First-principles data

trigonal Cd3Zn3SeTe5 [P3m1] (at 0.5 GPa) was studied in Stillinger-Weber (force field), where its volume equals 29.7 Å³/atom.

tetragonal WRu2Co [P4/mmm] was studied in DFT-PBEsol, where its volume equals 13.1 Å³/atom.

Within MACE-MPA-0 (machine-learned potential), Ga7PBi6 [I-4m2] is found to have a volume of 30.7 Å³/atom.

Ba2GeTe4 [P21/m] was studied in r²SCAN-L, where its volume equals 38.5 Å³/atom.